Computed values

hydroxylated monoclinic HfO₂(1̄11) surface (2.3 terminal OH/nm², 2.3 bridging OH/nm²), surface Hf atom (bonded to 6 O, and to N of the adsorbate; 1.7 Å below the adsorbate-free surface's top heavy atom) beside intact adsorbed NH, coverage 0.76 per nm² by PBEsol ΔSCF on r²SCAN+rVV10 geometries (remark: its lab check passed, but had no case like this; less sure for a transition metal in a compound) -> Hf 4f7/2 binding energy shift relative to the substrate peak -0.09 eV